Relaxed structures from a DFT study of an O vacancy near the interface of orthorhombic HfO2(100) on amorphous Al2O3

They can include metastable forms and reference structures, such as a clean host or a free molecule. Learned potentials proposed many of the starting structures, and made any amorphous part.

A periodic cell (Al108Hf100O361, charge +2), relaxed in HSE06:
569
Lattice="11.312 11.2991 0 -11.2096 11.2991 0 0 0 24.4026" pbc="T T T"
O -4.131 15.165 0.008
O 7.14 15.262 0.001
O 1.362 3.401 0.144
O -2.703 6.155 0.141
O 3.491 8.135 0.063
O -7.648 8.165 0.106
O 7.632 8.741 0.144
O -6.771 10.742 0.079
O 4.497 10.742 0.105
O -4.97 12.789 0.142
O 6.23 12.91 0.076
O -3.962 8.837 0.199
O 1.434 14.709 0.163
O 4.73 15.794 0.23
O -6.494 15.854 0.171
O -2.62 17.411 0.167
O -1.245 10.076 0.35
O -1.122 21.373 0.375
O -0.197 6.495 0.511
O -9.434 10.968 0.525
O 1.824 10.961 0.516
O -2.258 13.482 0.466
O 9.044 13.512 0.526
O -0.117 17.793 0.534
O 5.93 6.922 0.561
Hf -4.806 10.876 0.859
Hf 6.418 11.099 0.939
Hf 3.961 6.365 0.968
Hf -2.459 4.265 1.123
Hf -9.306 12.97 1.108
Hf 1.961 12.964 1.11
Hf -2.405 15.542 1.111
Hf 4.179 17.682 1.054
Hf -0.207 8.361 1.212
Hf -0.093 19.669 1.192
Hf 0.98 5.061 1.379
Hf 3.259 9.7 1.446
Hf 1.113 16.38 1.42
Hf -3.761 7.228 1.494
Hf -7.993 9.711 1.459
Hf -1.359 11.931 1.541
Hf 9.908 11.938 1.543
Hf -5.658 14.253 1.457
Hf 5.567 14.346 1.451
Hf -3.484 18.65 1.543
O 3.818 13.123 1.82
O -7.447 13.194 1.808
O 8.161 10.917 1.975
O -3.127 10.973 2.001
O -0.695 4.056 2.092
O 1.552 8.569 2.055
O -0.664 15.403 2.106
O 1.617 19.873 2.08
O -5.357 6.182 2.229
O 2.717 5.664 2.433
O -1.852 7.937 2.376
O -6.147 10.186 2.447
O 0.444 1.168 2.479
O 5.104 10.184 2.461
O 0.492 12.461 2.477
O 7.346 14.723 2.533
O 2.856 16.941 2.517
O -1.688 19.215 2.45
O -3.912 14.704 2.563
O 3.898 7.926 2.658
O -7.394 7.978 2.719
O 6.105 12.519 2.671
O 1.614 3.413 2.754
O -2.928 5.675 2.768
O -0.692 10.234 2.812
O -5.218 12.597 2.78
O 1.663 14.71 2.76
O -3.078 17.01 2.776
O -0.643 21.556 2.845
O -6.31 15.554 2.995
O 0.379 6.397 3.099
O -4.156 8.526 3.126
O 7.12 8.525 3.12
O -8.589 10.915 3.117
O 2.676 10.88 3.119
O 0.468 17.647 3.145
O -1.813 13.066 3.21
O 9.438 13.061 3.23
O 4.935 15.24 3.219
Hf 2.114 7.411 3.739
Hf -2.451 9.613 3.69
Hf 8.828 9.663 3.738
Hf 4.395 11.951 3.704
Hf -0.148 2.887 3.767
Hf -4.678 5.116 3.843
Hf -6.859 11.909 3.752
Hf -0.088 14.186 3.766
Hf 2.182 18.7 3.784
Hf 3.088 4.085 4.037
Hf -4.609 16.283 3.968
Hf -1.41 6.335 4.064
Hf -5.93 8.604 4.089
Hf 5.324 8.663 4.055
Hf -10.426 10.86 4.092
Hf 0.831 10.859 4.091
Hf -3.638 13.055 4.077
Hf 7.593 13.141 4.065
Hf 3.119 15.376 4.105
Hf -1.341 17.609 4.093
O 5.491 6.586 4.478
O 0.976 8.825 4.638
O -3.546 11.038 4.641
O 7.705 11.076 4.63
O 3.22 13.315 4.614
O -7.957 13.368 4.61
O -1.275 4.321 4.672
O -5.821 6.575 4.701
O -1.26 15.6 4.661
O 1.017 20.128 4.654
O 2.459 5.801 5.04
O 0.175 1.293 5.112
O -2.054 8.079 5.065
O -6.565 10.343 5.109
O 4.68 10.383 5.106
O 0.221 12.592 5.11
O 2.47 17.117 5.125
O -2.026 19.364 5.074
O -4.262 14.765 5.182
O 6.976 14.837 5.165
O 3.59 8.087 5.313
O 5.841 12.603 5.337
O 1.347 3.546 5.365
O -3.188 5.811 5.356
O -7.706 8.087 5.361
O -0.914 10.333 5.392
O 10.324 10.331 5.397
O -5.401 12.558 5.4
O 1.358 14.844 5.38
O -3.127 17.07 5.389
O -6.751 15.613 5.706
O -0.155 6.557 5.795
O -4.661 8.811 5.817
O 6.582 8.822 5.791
O -9.137 11.076 5.813
O 2.087 11.053 5.828
O -2.381 13.305 5.831
O 8.859 13.328 5.822
O 4.372 15.581 5.839
O -0.14 17.842 5.802
Hf 4.23 6.341 6.325
Hf -2.546 4.072 6.398
Hf -0.282 8.598 6.374
Hf -4.759 10.834 6.404
Hf 6.485 10.868 6.376
Hf -9.259 13.096 6.384
Hf 2.004 13.086 6.385
Hf -2.464 15.34 6.434
Hf 4.273 17.638 6.397
Hf -0.239 19.897 6.384
Hf 0.964 5.12 6.7
Hf -3.515 7.383 6.712
Hf -8.005 9.652 6.736
Hf 3.264 9.656 6.723
Hf -1.245 11.9 6.723
Hf 9.993 11.918 6.718
Hf 5.528 14.161 6.734
Hf 1.036 16.423 6.726
Hf -3.465 18.696 6.698
Hf -5.736 14.134 6.751
O 6.059 6.224 7.182
O -0.712 3.962 7.287
O -5.196 6.228 7.252
O 1.548 8.539 7.266
O -2.957 10.775 7.313
O 8.289 10.771 7.295
O -7.444 13.021 7.299
O 3.824 12.997 7.287
O -0.653 15.266 7.302
O 1.583 19.845 7.285
O 2.761 5.659 7.614
O 0.479 1.122 7.707
O -1.742 7.92 7.738
O 0.533 12.414 7.722
O -3.965 14.69 7.741
O 7.301 14.7 7.744
O 2.798 16.946 7.703
O -1.698 19.222 7.741
O -6.215 10.163 7.782
O 5.055 10.168 7.774
O 3.913 7.916 7.942
O 1.624 3.384 8.023
O -2.826 5.64 7.962
O -7.363 7.918 7.973
O -0.625 10.152 7.995
O -5.086 12.435 8.037
O 6.183 12.439 8.002
O 1.675 14.677 8.026
O -2.785 16.94 7.97
O -0.585 21.461 7.991
O 0.416 6.248 8.435
O 7.167 8.467 8.436
O -6.316 15.274 8.446
O 0.452 17.563 8.439
O -4.088 8.478 8.451
O 2.71 10.744 8.483
O -8.561 10.757 8.486
O 9.439 13.05 8.472
O -1.821 13.062 8.475
O 4.955 15.254 8.481
Hf -0.178 2.848 9.022
Hf -4.644 5.125 8.993
Hf 2.144 7.349 8.958
Hf -6.828 11.857 9.045
Hf 4.435 11.868 9.026
Hf -0.119 14.141 9.037
Hf -4.594 16.427 8.979
Hf 2.182 18.65 8.99
Hf -2.417 9.665 9.06
Hf 8.833 9.669 9.05
Hf -1.391 6.351 9.338
Hf -10.424 10.765 9.287
Hf 0.849 10.756 9.29
Hf -1.351 17.654 9.345
Hf 3.111 3.969 9.357
Hf -5.877 8.527 9.394
Hf 5.379 8.538 9.379
Hf -3.618 13.121 9.42
Hf 7.635 13.128 9.408
Hf 3.158 15.283 9.362
O -5.901 6.491 9.815
O 5.371 6.497 9.793
O 0.954 8.746 9.894
O -8.014 13.244 9.928
O 3.237 13.24 9.921
O 0.995 20.059 9.903
O -1.217 4.329 9.984
O -3.558 11.102 9.967
O 7.693 11.105 9.954
O -1.167 15.63 9.986
O 2.477 5.714 10.183
O 2.496 17.013 10.222
O 0.207 1.196 10.272
O 0.252 12.484 10.281
O -4.218 14.874 10.322
O 7.045 14.87 10.33
O -1.984 8.078 10.389
O -1.94 19.385 10.388
O -3.218 5.85 10.513
O -6.527 10.294 10.482
O 4.732 10.3 10.479
O -3.172 17.15 10.516
O -7.742 8.025 10.628
O 3.529 8.027 10.615
O -0.974 10.375 10.595
O 10.276 10.386 10.592
O 1.316 3.464 10.697
O -5.485 12.623 10.706
O 5.774 12.63 10.684
O 1.36 14.756 10.7
O -4.517 8.848 11
O 6.742 8.849 10.989
O 8.901 13.312 11.149
O -0.178 6.574 11.165
O -9.16 10.882 11.168
O 2.1 10.874 11.171
O -2.361 13.312 11.159
O -6.858 15.515 11.202
O 4.39 15.517 11.21
O -0.138 17.878 11.172
Hf 1.919 12.848 11.503
Hf -9.342 12.853 11.504
Hf -2.672 4.132 11.63
Hf 4.091 6.252 11.588
Hf -0.234 8.699 11.62
Hf -2.618 15.434 11.631
Hf 4.135 17.552 11.604
Hf -0.194 20.007 11.62
Hf -4.765 10.809 11.694
Hf 6.49 10.809 11.678
Hf 0.789 5.015 11.89
Hf -3.414 7.376 11.937
Hf 0.841 16.318 11.892
Hf -3.367 18.678 11.936
Hf -7.886 9.502 12.087
Hf 3.384 9.498 12.088
Hf -1.24 11.894 12.154
Hf 10.014 11.901 12.153
Hf -5.89 14.023 12.21
Hf 5.361 14.018 12.202
O -5.378 6.785 12.324
O 5.887 6.778 12.321
O -0.863 4.083 12.642
O -0.814 15.376 12.643
O 2.367 5.881 12.696
O -2.86 10.618 12.665
O 8.391 10.63 12.673
O -7.81 13.262 12.733
O 3.445 13.253 12.736
O 2.412 17.184 12.71
O 1.501 8.486 12.756
O 1.543 19.791 12.754
O 0.391 1.621 12.904
O 0.442 12.916 12.906
O 7.136 14.669 12.94
O -4.117 14.681 12.952
O -2.964 5.674 13.068
O -1.614 8.044 13.085
O -6.075 9.776 13.144
O 5.196 9.767 13.146
O -0.192 10.294 13.077
O -2.902 16.977 13.071
O -1.568 19.355 13.087
O -0.147 21.602 13.073
O -5.094 12.225 13.201
O 6.139 12.215 13.183
O -7.461 7.68 13.388
O 3.808 7.671 13.382
O -3.897 8.206 13.815
O 7.361 8.211 13.81
O -1.875 1.934 13.896
Al -0.342 2.947 13.931
O 1.36 3.849 13.882
Al 5.608 7.75 13.865
Al -5.657 7.753 13.864
O -8.412 10.404 13.865
O 2.86 10.393 13.872
O -1.826 13.225 13.908
Al -0.291 14.241 13.935
O 1.404 15.15 13.879
Al 2.111 7.121 14.009
Al -2.619 9.467 14.047
Al 2.149 18.426 14.014
Al 8.634 9.472 14.052
O -6.793 15.062 14.12
O 4.449 15.064 14.111
Al 2.884 2.882 14.161
Al 1.192 9.868 14.166
Al 2.922 14.174 14.163
Al 1.233 21.175 14.162
Al 7.932 14.003 14.344
O 0.324 6.33 14.42
Al -3.325 14.005 14.358
O 0.361 17.628 14.416
Al -3.609 5.717 14.709
Al -1.115 7.317 14.694
Al -3.544 17.001 14.71
Al -1.062 18.63 14.689
O -5.36 6.052 14.774
O 5.92 6.05 14.782
Al 6.412 11.631 14.812
Al -4.84 11.655 14.836
Al -7.07 9.916 14.969
Al 4.19 9.905 14.989
Al 4.482 5.126 15.197
O -3.51 10.529 15.219
O 7.745 10.518 15.238
Al 4.503 16.436 15.175
O 2.765 5.772 15.343
O 1.586 8.377 15.258
O 2.791 17.086 15.333
O 1.61 19.686 15.254
O -3.214 4.121 15.394
Al 0.966 4.931 15.379
O -6.026 8.492 15.45
O -1.263 9.01 15.356
O -3.143 15.416 15.419
Al 1.009 16.233 15.378
O -1.218 20.32 15.36
O 5.237 8.479 15.459
O -4.287 13.149 15.518
O 6.995 13.11 15.486
O -8.867 13.402 15.537
O 2.364 13.403 15.536
O -0.501 3.844 15.566
O -10.501 10.943 15.599
O 0.772 10.931 15.604
O -0.447 15.132 15.577
O -2.362 6.562 15.701
O -2.31 17.872 15.694
O -6.229 11.284 15.778
O 5.041 11.273 15.789
O -8.061 9.914 16.484
Al -0.297 9.923 16.549
O 3.214 9.904 16.509
Al -9.548 12.189 16.477
Al 1.69 12.197 16.494
Al -1.937 3.98 16.629
Al -0.254 21.235 16.551
Al -1.867 15.255 16.663
Al 2.196 8.601 16.921
Al -3.093 10.268 16.91
Al 8.16 10.271 16.934
O 4.468 16.16 16.928
Al 2.231 19.911 16.912
O 4.454 4.865 16.957
Al -5.177 8.107 16.951
Al 6.095 8.102 16.963
O -2.235 2.323 17.248
O 1.152 5.217 17.197
Al -3.944 13.314 17.217
Al 7.329 13.279 17.181
O 1.187 16.529 17.199
O -3.443 8.594 17.276
O 7.83 8.59 17.28
O -2.193 13.615 17.312
Al 2.911 5.639 17.44
O -4.643 6.43 17.394
O -1.498 10.851 17.397
O 9.762 10.867 17.422
Al 2.947 16.947 17.445
O -4.572 17.733 17.428
Al -6.945 10.946 17.456
Al 4.319 10.951 17.475
Al -2.744 6.856 17.619
Al -2.674 18.151 17.569
O 0.468 1.39 17.709
O -3.976 11.592 17.705
O 0.499 12.67 17.735
O 3.118 18.667 17.736
O 3.087 7.357 17.753
O 0.704 9.129 17.778
O 7.305 11.59 17.76
O -8.423 11.947 17.836
O 2.84 11.959 17.835
O 0.745 20.444 17.778
O -5.948 9.375 17.874
O 5.325 9.357 17.897
O 6.451 14.494 17.937
Al 5.956 16.14 17.884
O -2.327 5.061 17.966
Al -5.305 16.183 17.984
O -2.265 16.372 17.976
O -4.804 14.515 18.06
Al -1.191 1.209 18.159
O -0.991 7.13 18.234
Al -1.163 12.459 18.238
O -0.96 18.449 18.241
Al 0.201 5.832 18.569
Al 0.239 17.151 18.571
O -6.191 11.509 19.018
O 5.072 11.507 19.032
Al -9.589 12.396 19.133
Al 1.689 12.419 19.144
O 3.092 5.33 19.264
Al 0.026 8.307 19.271
O 3.132 16.653 19.27
Al 0.06 19.628 19.279
Al -4.32 11.369 19.417
O 1.196 6.978 19.469
Al 6.921 11.374 19.482
O 1.237 18.301 19.46
Al -6.293 9.237 19.565
Al 4.978 9.213 19.583
O 5.854 16.246 19.645
O -1.14 2.092 19.738
O 1.638 2.847 19.705
O -3.341 6.797 19.709
Al 3.036 7.231 19.726
O 1.714 14.174 19.711
Al 3.08 18.547 19.712
O -0.481 4.728 19.76
O -6.318 7.492 19.837
O -8.073 9.203 19.804
O 3.197 9.187 19.806
O -1.033 13.432 19.768
O -0.427 16.065 19.784
O -5.405 16.262 19.769
Al -2.288 5.132 19.933
O 4.956 7.479 19.942
O -10.755 11.156 19.934
O 0.54 11.158 19.933
O -2.409 11.483 19.904
O -3.34 18.061 19.853
Al -2.24 16.449 19.974
O -1.49 8.869 20.127
O 8.748 11.456 20.059
Al 3.031 3.861 20.189
O -6.788 14.103 20.249
Al 3.096 15.191 20.21
O -1.456 20.165 20.152
O -3.197 3.685 20.293
Al -5.02 6.463 20.314
O -4.815 9.94 20.315
O -4.394 12.872 20.316
O 4.469 14.118 20.278
Al -4.951 14.607 20.335
O -3.126 14.985 20.302
Al 0.048 3.189 20.376
O 6.409 9.931 20.372
Al -6.812 12.36 20.41
Al 4.484 12.368 20.44
O 6.792 12.913 20.36
Al 0.136 14.534 20.396
Al 6.274 14.67 20.398
Al 6.223 6.455 20.53
O -8.496 11.875 20.497
O 2.79 11.882 20.504
Al -1.018 10.551 20.615
Al 10.199 10.557 20.644
Al -2.622 13.271 20.602
Al 8.587 13.259 20.626
Al -9.235 10.228 20.712
Al 2.045 10.233 20.706
O 0.8 8.941 20.943
O 0.848 20.237 20.945
Al -2.427 7.674 21.119
Al -2.371 18.967 21.182
O -2.02 5.981 21.56
O -1.958 17.259 21.62
O 2.985 7.161 21.754
O 3.046 18.483 21.788
O 2.496 4.273 21.886
O -6.235 11.601 21.927
O 2.586 15.601 21.918
Al -4.964 10.272 22.044
O 5.035 11.563 21.956
O 0.182 2.768 22.09
O -4.932 6.272 22.055
O 7.641 8.6 22.113
O -3.566 8.681 22.075
Al 6.303 10.192 22.12
O 0.291 14.089 22.105
O -4.997 14.618 22.211
O 6.196 14.839 22.228
O 6.195 6.211 22.36
O 0.423 6.354 22.403
Al 0.253 8.112 22.377
O -8.524 10.102 22.398
O 2.755 10.083 22.392
O -0.997 10.564 22.37
O 10.258 10.566 22.397
O -2.447 13.328 22.367
O 8.727 13.387 22.401
O 0.515 17.633 22.438
Al 0.336 19.389 22.376
O -6.022 8.904 22.51
Al 2.074 5.882 22.55
Al 2.179 17.197 22.632
O 5.267 8.831 22.682
Al 3.539 8.53 22.752
Al -7.72 8.555 22.782
Al 1.76 2.974 22.876
O -1.452 7.998 22.881
Al 1.864 14.296 22.898
O -1.368 19.296 22.877
Al -4.766 7.786 23.091
Al 3.686 11.443 23.101
Al -7.58 11.456 23.086
Al -1.272 6.021 23.269
Al -2.416 9.614 23.318
O -3.818 10.89 23.278
Al 7.236 13.812 23.301
Al -5.242 15.988 23.289
Al -1.176 17.299 23.293
Al -1.132 2.494 23.413
Al 6.534 7.743 23.351
Al 8.849 9.592 23.372
O 7.404 10.845 23.375
O -8.477 12.924 23.386
O 2.794 12.917 23.403
Al -3.892 13.631 23.381
Al -1.028 13.786 23.389
Al 6.057 16.288 23.365
O -1.256 4.256 23.785
O 0.788 8.93 23.809
Al 0.268 10.672 23.779
O -1.201 15.527 23.792
O 0.891 20.22 23.798
Al 0.338 21.975 23.777
O -0.131 1.126 24.202
O -0.08 12.418 24.212
O 2.367 5.798 24.277
O -5.363 6.685 24.323
O 2.468 17.135 24.362
